Simulation summary

Calculations on orthorhombic V-W-Pd compound VWPd2 (Cmmm) with TPSS yield a DOS within ~0.2 eV of EF of 0.896 states/eV per atom and a ⟨vF⟩ of 3.563 10⁵ m/s.
Calculations on hexagonal Ca-Ag-Ga compound CaAg2Ga3 (P6/mmm) with optB88-vdW yield a DOS within ~0.2 eV of EF of 0.278 states/eV per atom.
Calculations on orthorhombic Zr-Fe-Al compound Zr2Fe2Al (Immm) (+3% uniaxial strain along [100], other dimensions held) with HSE12 yield a DOS within ~0.2 eV of EF of 0.404 states/eV per atom, a strain energy of 10.80 meV atom⁻¹ and an applied uniaxial stress (σ > 0 for tension) of 7.228 GPa.
Calculations on cubic Cu7Te (copper telluride) (Fm-3m) with DFT (PBEsol) yield a DOS within ~0.2 eV of EF of 0.394 states/eV per atom, a Hill-averaged shear modulus GH of 31.26 GPa, a Young's modulus E in the Hill approximation of 87.15 GPa, a C11 of 154.7 GPa, a C12 of 127.9 GPa and a C44 of 54.47 GPa.